Computed values

When substitutional C on the Se site (CSe) in orthorhombic GeSe is calculated with r²SCAN+rVV10 with HSE06 band edges (remark: a further charge may be stable), the upper limit of the stable charge-state range is 0.00 e and the minimum stable charge state is -2 e.
We ran r²SCAN+rVV10 with HSE06 band edges on a Ru interstitial defect (Ru_i) in rhombohedral GeTe (remark: a lower state may be missing; a further charge may be stable; this method missed its lab check) and found that its upper limit of the stable charge-state range is 1 e.
We ran r²SCAN with HSE06 band edges on substitutional Al on the Cd site (AlCd) in zinc-blende CdS (remark: a further charge may be stable; this method missed its lab check) and found that its upper limit of the stable charge-state range is 1 e and its minimum stable charge state is 0.00 e.
When interstitial C in wurtzite GaN (P63mc) is calculated with DD-RSH-CAM (remark: a lower state may be missing; this method missed its lab check), the upper limit of the stable charge-state range is 4 e and the minimum stable charge state is -1 e.
We ran DD-RSH-CAM on a Na interstitial defect (Na_i) in rhombohedral MoS2 (remark: a lower state may be missing; this method missed its lab check) and found that its upper limit of the stable charge-state range is 1 e and its minimum stable charge state is 0.00 e.
When substitutional As on the Mg site (AsMg) in normal spinel MgAl2O4 is calculated with DD-RSH-CAM, the upper limit of the stable charge-state range is 3 e and the minimum stable charge state is -1 e.
We ran DD-RSH-CAM on a Na interstitial defect (Na_i) in cubic diamond (C) (remark: the carriers may be the host's own; a lower state may be missing; a further charge may be stable; this method missed its lab check) and found that its upper limit of the stable charge-state range is 1 e and its minimum stable charge state is 0.00 e.
We ran DFT-HSE06 on substitutional Ba on the Mg site (BaMg) in MgO (Fm-3m) and found that its upper limit of the stable charge-state range is 1 e and its minimum stable charge state is 0.00 e.
We ran r²SCAN with HSE06 band edges on interstitial Mg in 3C-SiC (F-43m) (remark: a further charge may be stable; a lower state may be missing) and found that its upper limit of the stable charge-state range is 2 e and its minimum stable charge state is 0.00 e.
When a H interstitial defect (H_i) in tetragonal perovskite BaTiO3 is calculated with r²SCAN with HSE06 band edges (remark: the perfect host is probably unstable at 0 K; a lower state may be missing), the upper limit of the stable charge-state range is 1 e and the minimum stable charge state is 0.00 e.
We ran DFT-HSE06 on interstitial Ni in h-BN (P63/mmc) (remark: a lower state may be missing; this method missed its lab check) and found that its upper limit of the stable charge-state range is 2 e.
When substitutional Sr on the Hf site (SrHf) in ferroelectric orthorhombic HfO2 is calculated with DD-RSH-CAM (remark: a further charge may be stable), the upper limit of the stable charge-state range is 2 e and the minimum stable charge state is -2 e.